Task: estimate the ωB97M-V/SMD//B3LYP-D4 result for the first Si-N cleavage intermediate (silicon nitride cluster model Si(NH2)(OH)2-NH2, etching species H2PO4⁻, aqueous) (3 further explicit waters, etchant at 1 mol/L, associative path; at this point: adduct).
Answer: WBI(Si–N_leaving) 0.44, IAO charge on the central Si atom 1.80 e and IAO atomic charge on the departing N atom -0.76 e

Task: estimate the ωB97M-V/SMD//B3LYP-D4 result for the second transition state in the aqueous cleavage of the Si-N bond of Si(NH2)2(OH)-NHSiH3 (a cluster model of silicon nitride) by F⁻ (6 further explicit waters, etchant at 1 mol/L, associative path; at this point: H transfer).
Answer: WBI(Si–N_leaving) 0.49, IAO charge on the central Si atom 1.79 e and IAO atomic charge on the departing N atom -1.05 e

Q: What does ωB97M-V/SMD//B3LYP-D4 give for the third intermediate in the aqueous cleavage of the Si-N bond of Si(NH2)2-NH in the ring Si(NH2)2NH(SiH2NH)3 (a cluster model of silicon nitride) by acid hydrolysis with H3O⁺ (3 further explicit waters, etchant at 1 mol/L, associative path; at this point: adduct)?
A: The WBI(Si–N_leaving) is 0.76, the IAO charge on the central Si atom is 1.73 e, the IAO atomic charge on the departing N atom is -1.18 e and the Wiberg bond index (WBI) for the new Si-O bond is 0.73.

Q: What does ωB97M-V/SMD//B3LYP-D4 give for the second intermediate in the aqueous cleavage of the Si-N bond of Si(NHSiH3)2F-NHSiH3 (a cluster model of silicon nitride) by water (helped by acetic acid) (3 further explicit waters, etchant at 1 mol/L, associative path; at this point: adduct)?
A: The WBI(Si–N_leaving) is 0.53, the IAO charge on the central Si atom is 1.79 e, the IAO atomic charge on the departing N atom is -0.97 e and the Wiberg bond index (WBI) for the new Si-O bond is 0.46.

Task: estimate the ωB97M-V/SMD//B3LYP-D4 result for the earliest intermediate in F⁻ cleavage of Si–N in the nitride model cluster SiF3–NHSiH3 (silicon nitride, aqueous) (2 further explicit waters, etchant at 1 mol/L, associative path; at this point: adduct).
Answer: WBI(Si–N_leaving) 0.78, IAO charge on the central Si atom 2.00 e and IAO atomic charge on the departing N atom -1.20 e

Q: What does ωB97M-V/SMD//B3LYP-D4 give for the first intermediate in the aqueous cleavage of the Si-N bond of SiF2-NH in the ring SiF2NH(SiH2NH) (a cluster model of silicon nitride) by HF (3 further explicit waters, etchant at 1 mol/L, associative path; at this point: adduct)?
A: The WBI(Si–N_leaving) is 0.69, the IAO charge on the central Si atom is 1.91 e and the IAO atomic charge on the departing N atom is -1.18 e.

Q: What does ωB97M-V/SMD//B3LYP-D4 give for the first transition state of Si-N bond breaking in the wet etching of SiCN by aqueous H2F3⁻ (cluster model Si(CH2SiH3)(OH)2-NHSiH3) (3 further explicit waters, etchant at 1 mol/L, associative path; at this point: Si-F forms)?
A: The WBI(Si–N_leaving) is 0.52, the IAO charge on the central Si atom is 1.76 e, the IAO atomic charge on the departing N atom is -0.97 e and the Wiberg bond order of the Si–F bond being formed is 0.17.

Q: What does ωB97M-V/SMD//B3LYP-D4 give for the second transition state in the aqueous cleavage of the Si-N bond of Si(OH)-NH at a corner of the cage Si4(NH)6, whose other corners bear H (a cluster model of silicon nitride) by F⁻ (3 further explicit waters, etchant at 1 mol/L, associative path; at this point: Si-N breaks and 2 H transfers)?
A: The WBI(Si–N_leaving) is 0.46, the IAO charge on the central Si atom is 1.77 e and the IAO atomic charge on the departing N atom is -1.07 e.

Q: What does ωB97M-V/SMD//B3LYP-D4 give for the first intermediate in the aqueous cleavage of the Si-N bond of Si(NH2)2(OH)-NHSiH3 (a cluster model of silicon nitride) by F⁻ (1 further explicit water, etchant at 1 mol/L, associative path; at this point: adduct)?
A: The WBI(Si–N_leaving) is 0.72, the IAO charge on the central Si atom is 1.78 e, the IAO atomic charge on the departing N atom is -1.18 e and the Wiberg bond index (WBI) for the new Si-F bond is 0.41.

Task: estimate the ωB97M-V/SMD//B3LYP-D4 result for the second intermediate in the aqueous cleavage of the Si-N bond of Si(OH)2F-NHSiH3 (a cluster model of silicon nitride) by HF with H3PO4 (3 further explicit waters, etchant at 1 mol/L, its parts already together, associative path; at this point: adduct).
Answer: WBI(Si–N_leaving) 0.41, IAO charge on the central Si atom 1.89 e and IAO atomic charge on the departing N atom -0.93 e

Q: What does ωB97M-V/SMD//B3LYP-D4 give for the first intermediate in the cleavage of the Si–N bond of the SiCN cluster model SiF3-NHSi(CH3)3 by HF in aqueous solution (3 further explicit waters, etchant at 1 mol/L, associative path; at this point: adduct)?
A: The WBI(Si–N_leaving) is 0.71, the IAO charge on the central Si atom is 2.00 e and the IAO atomic charge on the departing N atom is -1.14 e.

Task: estimate the ωB97M-V/SMD//B3LYP-D4 result for the second transition state in the aqueous cleavage of the Si-N bond of Si(NHSiH3)(NH2)2-NH2 (a cluster model of silicon nitride) by OH⁻ with N(CH3)4⁺ (3 further explicit waters, etchant at 1 mol/L, its parts already together, associative path; at this point: H transfer).
Answer: WBI(Si–N_leaving) 0.72, IAO charge on the central Si atom 1.70 e and IAO atomic charge on the departing N atom -1.00 e